Calculated properties

Within RPBE//r2SCAN+rVV10, the etch step Br2(g) → Br (on a further Ge) + Br (on the site's neighbour Ge and the site's own Ge), with the surface's Ge-Ge (the named bond) parted (the first reaction of Br2 near the Ge-Ge back bond of (*Ge)2(*GeBr)GeBr) on Ge(100)-(2×1), with one Br on each dimer atom (1.28 nm² cell) (remark: r2SCAN+rVV10 missed its lab check on barriers; a higher saddle may lie on the way; another bond may react more easily) is found to have a reaction barrier measured from the adsorbed initial state of 2.07 eV, a saddle-point energy relative to the separated-reactant asymptote of 2.19 eV, a ΔE‡_rev of 0.97 eV and an overall energy barrier (largest rise from any state to a later one) of 2.19 eV.
Within rev-vdW-DF2//r2SCAN+rVV10, the etch step (*O)SiF3 + ClF3(g) → *OClF2 + SiF4(g) (ClF3 breaking the last Si-O back bond; once the site has reacted with 2 HF) on α-cristobalite SiO2(101) with 4.9 single silanols per nm² (1.63 nm² cell) (remark: r2SCAN+rVV10 missed its lab check on barriers; a higher saddle may lie on the way; a lower path may exist; the saddle covers only a later part of the step) is found to have a reaction barrier measured from the adsorbed initial state of 0.76 eV, a saddle-point energy relative to the separated-reactant asymptote of 0.26 eV and a largest forward energy span between any two states of the reaction profile, including desorption of 0.76 eV.
Within RPBE//r2SCAN+rVV10, the reaction Si-H* + Ge2H6 → Si-GeH3* + GeH4 (ligand exchange on a hydrogen-ended surface; GeH3 = germyl) on H-terminated Si(100)-(2×1) with one H per dimer atom (simulation cell of area 1.18 nm²) (remark: not checked against measurements) is found to have a ΔE‡ relative to the adsorbed reactants of 2.24 eV, a saddle-point energy relative to the reactant asymptote of 2.62 eV, a reverse activation energy relative to the adsorbed products of 1.16 eV and a maximum rise in energy from any state to a later one on the full reaction and desorption profile of 2.62 eV.